r2SCAN meta-GGA run on FeCoNi2 in P4/mmm finished: lattice constant a = 3.482 Å, cell length c = 3.582 Å, mass per unit volume = 8.878 g/cm3, mean NN distance = 2.462 Å, distance from iron to the closest atom in its first coordination shell = 2.462 Å, distance from Fe to its farthest first-shell neighbor = 2.498 Å
PET-OMat-S (machine-learned potential) run on monoclinic ordered Ba₀.₅Sr₀.₅SnSe₂ in P2/m finished: formation enthalpy = -1.2 eV per atom
PBEsol+D4 run on tetragonal Al₂NP in P4̄m2 finished: polycrystalline transverse sound velocity = 4.670 km s⁻¹, ΘD (elastic) = 637.4 K
DFT (PBEsol) run on monoclinic SrLuO₄ in Cm (remark: doubtful: a missing or small moment may come from starting with too little spin, or none) finished: density of electronic states g(E) within roughly 0.2 eV on either side of the Fermi level = 1.000 states/eV per atom
r2SCAN meta-GGA run on Be3Zn3Se5Te in P3m1 finished: lowest optical phonon frequency at Γ (imaginary shown as negative) = 34.23 cm-1
DD-r²SCANH run on Sr4AsBiO in I4mm, on the lattice of Sr4PBiO finished: calculated smallest valence-to-conduction band gap at the same k-point = 2.131 eV
r2SCAN meta-GGA run on Ti2NbZn in Cmmm finished: calculated band gap = 0.0 eV
r2SCAN meta-GGA run on monoclinic BaPtAs₂O₈ in C2/m (remark: doubtful) finished: effective mass of electrons = 1.45 m_0